At the r2SCAN+rVV10 level, a C atom (in C6H10; bonded to 2 C, and to Si of the surface) of reacted 3-hexyne (turned into C7H13 (with CH3 from the slab, on Si)) on low-cristobalite SiO2 (101) facet carrying trimethylsilyloxy groups at 2.4/nm² and OH at 2.4/nm² (surface coverage 0.61 nm⁻²) (remark: one of several forms of this termination; other products may be lower) shows a shortest C-C bond distance of 1.35 Å, a largest bonded C–C distance of 1.52 Å, a bond length between adsorbate C and surface Si of 1.87 Å and a height above the topmost non-hydrogen atom of the adsorbate-free surface of 0.2 Å.
At the r2SCAN+rVV10 level, a C atom (bonded to 2 C and N) of intact adsorbed aniline on clean (001) face of TiSi2 in the C54 structure (surface coverage 0.64 nm⁻²) (remark: the thin slab distorts; the surface is metastable, as it has a lower form; a bond of the surface opens) shows a shortest C-C bond distance of 1.39 Å, a largest bonded C–C distance of 1.40 Å, a bond distance R(C–N) of 1.43 Å and a height above the topmost non-hydrogen atom of the adsorbate-free surface of 2.7 Å.
At the r2SCAN+rVV10 level, a C atom (bonded to 3 C and Pt) of intact adsorbed Pt(MeCp)Me3 on bare amorphous InGaZnO4 (coverage 0.86 per nm²) (remark: one small patch, and a learned potential made the glass) shows a shortest C-C bond distance of 1.41 Å, a largest bonded C–C distance of 1.49 Å, a bond distance R(C–Pt) of 2.37 Å and a height above the topmost non-hydrogen atom of the adsorbate-free surface of 0.9 Å.
According to r2SCAN+rVV10, a C atom (in C14H17Ru; bonded to 3 C and Ru) of reacted Ru(EtCp)2 (split into C14H17Ru (on Ir) and H (on Ir)) on adsorbate-free Ir(111) (surface coverage 0.98 nm⁻²) (remark: other products may be lower) has a shortest C-C bond distance of 1.42 Å, a largest bonded C–C distance of 1.50 Å, a bond distance R(C–Ru) of 2.25 Å and a height above the topmost non-hydrogen atom of the adsorbate-free surface of 3.9 Å.
According to r2SCAN+rVV10, a C atom (bonded to 2 C and S) of intact adsorbed PhSH on Mo(110), with half a layer of O in threefold hollows (2×1) (coverage 0.89 per nm²) has a shortest C-C bond distance of 1.39 Å, a largest bonded C–C distance of 1.40 Å, a bond distance R(C–S) of 1.78 Å and a height above the topmost non-hydrogen atom of the adsorbate-free surface of 2.1 Å.
According to r2SCAN+rVV10, a C atom (bonded to 3 C and Ru; one of 3 alike) of intact adsorbed (2,4-dimethylpentadienyl)(ethylcyclopentadienyl)ruthenium on bare RuAl(110) surface (surface coverage 1.00 nm⁻²) (remark: partly dissociated, with a bond stretched by over 18%) has a shortest C-C bond distance of 1.42 Å, a largest bonded C–C distance of 1.51 Å, a bond distance R(C–Ru) of 2.23 Å and a height above the topmost non-hydrogen atom of the adsorbate-free surface of 3.0 Å.
At the r2SCAN+rVV10 level, a C atom (in C5H7O; bonded to 2 C, and to Si of the surface) of reacted acetylacetone (enol) (split into C5H7O (on Si) and OH (on Si)) on unpassivated silicon (100) in the p(2×2) tilted-dimer structure (surface coverage 0.85 nm⁻²) (remark: other products may be lower) shows a shortest C-C bond distance of 1.38 Å, a largest bonded C–C distance of 1.50 Å, a bond length between adsorbate C and surface Si of 1.88 Å and a height above the topmost non-hydrogen atom of the adsorbate-free surface of 1.4 Å.
At the r2SCAN+rVV10 level, a C atom (bonded to 3 C and As) of gaseous (tert-butyl)arsine (AsH2(tBu)) (free molecule) shows a shortest C-C bond distance of 1.52 Å, a largest bonded C–C distance of 1.53 Å and a bond distance R(C–As) of 2.01 Å.
At the r2SCAN+rVV10 level, a C atom (in C6H10; bonded to 2 C, and to Si of the surface) of reacted 3-hexyne (inserted into a surface Si-N bond) on amorphous Si3N4 slab terminated by NH2 (4.3 nm⁻²) and NH (4.3 nm⁻²) (surface coverage 0.86 nm⁻²) (remark: one small patch, and a learned potential made the glass; the surface is metastable, as it has a lower form; other products may be lower) shows a shortest C-C bond distance of 1.35 Å, a largest bonded C–C distance of 1.51 Å, a bond length between adsorbate C and surface Si of 1.85 Å and a height above the topmost non-hydrogen atom of the adsorbate-free surface of -0.1 Å.
According to r2SCAN+rVV10, a C atom (in C8H10O2Ru; bonded to 3 C and Ru; one of 2 alike) of the adsorbed product of the step Ru(dmbd)(CO)3 → Ru(dmbd)(CO)2* + CO* (dmbd = 2,3-dimethylbutadiene) on adsorbate-free Rh(111) (surface coverage 1.01 nm⁻²) (remark: the product may have lower forms) has a shortest C-C bond distance of 1.42 Å, a largest bonded C–C distance of 1.49 Å, a bond distance R(C–Ru) of 2.21 Å and a height above the topmost non-hydrogen atom of the adsorbate-free surface of 4.3 Å.
According to r2SCAN+rVV10, a C atom (in C5H11O2; bonded to 4 C) of reacted tBuCOOH (turned into C5H11O2 (with H from the slab, on Si)) on Si0.5Ge0.5(100)(2×1) surface with one hydrogen atom bonded to each end of every dimer (surface coverage 0.82 nm⁻²) (remark: one random arrangement of the alloy; other products may be lower) has a shortest C-C bond distance of 1.53 Å, a largest bonded C–C distance of 1.54 Å and a height above the topmost non-hydrogen atom of the adsorbate-free surface of 3.4 Å.
According to r2SCAN+rVV10, a C atom (bonded to 4 C) of intact adsorbed tBuCOOH on adsorbate-free Ru(0001) (surface coverage 0.99 nm⁻²) has a shortest C-C bond distance of 1.51 Å, a largest bonded C–C distance of 1.54 Å and a height above the topmost non-hydrogen atom of the adsorbate-free surface of 4.4 Å.